crystal, case, method, d(Ga–N) of the new bond in the product [Å]
β-Si3N4(0001) surface with 6.0 NH2/nm² and 6.0 NH/nm², "reaction N-H* + Ga(NMe2)3 → N-Ga(NMe2)2* + HNMe2 (first ligand exchange), 1.50 nm² surface cell", r2SCAN+rVV10, 1.81